According to r²SCAN, F on O's site next to interstitial H in monoclinic ZrO2 [P21/c] (in its lowest form at each charge) (remark: not checked against measurements) has a V_rel (q = 0) of 1.7 Å3, a slope of the defect formation energy versus biaxial strain in the (001) plane (tensile positive) for charge state 0 of -39 meV/% and a dE_f/dε (uniaxial stress ∥ [100], tensile ε > 0, q = 0) of -26 meV/%. According to scalar-relativistic CCSD(T), an isolated pair of neutral Sr and Re atoms (lowest electronic state found, head-on collision, by centre-of-mass energy) (remark: not checked against measurements) has a classical turning point at 300 eV of 0.943 angstrom and a classical turning point at 1000 eV of 0.699 angstrom. At the HSE06 ΔSCF on r2SCAN+rVV10 geometries level, a C atom (bonded to H, C and 2 Co) of intact adsorbed dicobalt hexacarbonyl tert-butylacetylene on pristine surface of amorphous InGaZnO4 (at a coverage of 0.86/nm²) (remark: not checked against measurements; one small patch, and a learned potential made the glass) shows a core-level C 1s binding-energy shift (relative to C bonded to H, C and 2 Co in gaseous CCTBA) of -0.11 eV. At the ωB97M-V/C-PCM//B3LYP-D4 level, the aqueous cleavage of the Ge-Si bond of Ge(SiH3)3-SiH3 (a cluster model of SiGe) by HF (3 further explicit waters, etchant at 1 mol/L, direct path with no adduct) (remark: this method missed its lab check; ωB97M-V's barriers for Ge and SiGe are far above those from measured etch rates) shows a Δ‡G at 25 °C (greatest increase from the reactants or any preceding local minimum) of 216.8 kJ/mol and a log10 of the Eyring rate constant per bond (s⁻¹) at 25 °C and 1 M etchant of -25.2. At the transition-state theory on optB88-vdW//r2SCAN+rVV10 level, the reaction O-H* + MoO2Br2 → O-MoO2Br* + HBr at a full inhibitor layer of (dimethylamino)trimethylsilane (bound by SiMe3(NMe2) + H* → SiC3H9* + C2H7N; 2.7 per nm²), less one molecule per cell, on OH-terminated amorphous Al2O3 (7.2 OH nm⁻²) (1.11 nm² slab cell, gas phase at 10 Pa) (remark: not checked against measurements; one patch of a glass that a learned potential made; the slab has a lower form; with estimated vibrations) shows a log10 of the net turnover frequency in s⁻¹ at 250 °C, neglecting competing reactions of 4.1, a log10 of the net turnover frequency in s⁻¹ at 400 °C, neglecting competing reactions of 4.1 and a log10 of the net turnover frequency in s⁻¹ at 550 °C, neglecting competing reactions of 4.0. At the r²SCAN level, an interstitial H atom adjacent to Mn on the Ga site (H_i–Mn_Ga) in wurtzite gallium nitride [P63mc] (charge 0, C3v symmetry, atom: the defect's H, with 1 N and 1 Mn as neighbours) shows a valence angle ∠(N–H–Mn) of 180 °. According to r²SCAN, the (0001) extrinsic stacking fault in SiC (silicon carbide) [P63mc] (with a periodicity of 53 Å) (remark: not checked against measurements) has a calculated band-gap shrinkage of 0.596 eV, a valence band maximum relative to that of the perfect crystal of 0.074 eV and a conduction-band-edge shift with respect to the defect-free crystal, ΔE_CBM of -0.522 eV. According to HSE06+rVV10 on r2SCAN+rVV10 geometries, isolated Ag atom on a suspended pristine 1T-SnS2 monolayer (adatom at its adsorption site, supercell with 48 sheet atoms) (remark: the spin state depends on the k-mesh) has a HOMO level, with the atom-side vacuum level as zero of -5.05 eV and a LUMO energy relative to the vacuum level on the atom's side of -4.76 eV.